Computed values

| crystal | symmetry | case | functional | remark | lowest ω_opt(Γ) (< 0 if imaginary) [cm⁻¹] |
|---|---|---|---|---|---|
| ordered Cd₀.₂₅Zn₀.₇₅O | P3m1, #156 | lattice fixed to that of MgZn₃O₄ | MACE-MPA-0 (machine-learned potential) | - | 34.89 |
| Pt₂Cu₃Al₅ | P4/mmm, #123 | - | EAM (force field) | doubtful: it relaxed to a cell whose proportions differ from the given one's by over 8% | 54.95 |